Computed values

Pd8GaGe2 (C2/m)
functional: DFT (r2SCAN)
G-modulus: 31.2 GPa
E: 87.8 GPa
Poisson ratio: 0.41
density ρ: 10.7 g/cm³
bulk modulus −V(∂P/∂V): 157 GPa
universal anisotropy factor A_U: 0.90

BaSeF (C2/m)
functional: r2SCAN+rVV10
G-modulus: 23.3 GPa
E: 60.0 GPa
Poisson ratio: 0.29
density ρ: 5.40 g/cm³
bulk modulus −V(∂P/∂V): 46.3 GPa
universal anisotropy factor A_U: 0.66

intermetallic MoMnIr₆ (P4/mmm)
functional: DFT (r2SCAN)
G-modulus: 208 GPa
E: 513 GPa
Poisson ratio: 0.24
density ρ: 19 g/cm³
bulk modulus −V(∂P/∂V): 324 GPa
universal anisotropy factor A_U: 0.37

intermetallic YMgCo (Cmcm)
functional: DFT (r2SCAN)
G-modulus: 27.9 GPa
E: 71.3 GPa
Poisson ratio: 0.28
density ρ: 4.33 g/cm³
bulk modulus −V(∂P/∂V): 52.5 GPa
universal anisotropy factor A_U: 1.0

nickel palladium oxide (NiPdO₃) (R-3)
functional: r2SCAN+U
G-modulus: 84.6 GPa
E: 222 GPa
Poisson ratio: 0.31
density ρ: 6.86 g/cm³
bulk modulus −V(∂P/∂V): 199 GPa
universal anisotropy factor A_U: 0.24

Mg₂Ge₃O₈ (C2/m)
functional: DFT (r2SCAN)
G-modulus: 64.7 GPa
E: 171 GPa
Poisson ratio: 0.32
density ρ: 4.88 g/cm³
bulk modulus −V(∂P/∂V): 158 GPa
universal anisotropy factor A_U: 4.1

sodium aluminum hydride (NaAlH₄) (I4₁/a)
functional: DFT (r2SCAN)
G-modulus: 14.7 GPa
E: 35.6 GPa
Poisson ratio: 0.21
density ρ: 1.32 g/cm³
bulk modulus −V(∂P/∂V): 20.4 GPa
universal anisotropy factor A_U: 0.20
experiment: density = 1.28 g/cm³ (tetragonal)

yttrium niobium oxide (Y₅Nb₂O₁₂) (C2/m)
functional: DFT (r2SCAN)
G-modulus: 72.6 GPa
E: 189 GPa
Poisson ratio: 0.30
density ρ: 5.35 g/cm³
bulk modulus −V(∂P/∂V): 161 GPa
universal anisotropy factor A_U: 0.23

C₁₈H₁₄N₄ (P-1)
functional: r2SCAN+rVV10
G-modulus: 6.3 GPa
E: 16.6 GPa
Poisson ratio: 0.31
density ρ: 1.39 g/cm³
bulk modulus −V(∂P/∂V): 11.8 GPa
universal anisotropy factor A_U: 3.7

intermetallic Fe₇Sn₈ (P2/m)
functional: DFT (r2SCAN)
G-modulus: 50.8 GPa
E: 127 GPa
Poisson ratio: 0.25
density ρ: 8.05 g/cm³
bulk modulus −V(∂P/∂V): 83.6 GPa
universal anisotropy factor A_U: 0.36

C₁₂H₁₀CdN₂O₈ (P2/c)
functional: r2SCAN+rVV10
G-modulus: 10.3 GPa
E: 27.2 GPa
Poisson ratio: 0.32
density ρ: 2.20 g/cm³
bulk modulus −V(∂P/∂V): 23.0 GPa
universal anisotropy factor A_U: 2.3

intermetallic Ba₂ZnIn₃ (Cm)
functional: DFT (r2SCAN)
G-modulus: 22.6 GPa
E: 55.4 GPa
Poisson ratio: 0.23
density ρ: 6.11 g/cm³
bulk modulus −V(∂P/∂V): 33.1 GPa
universal anisotropy factor A_U: 0.62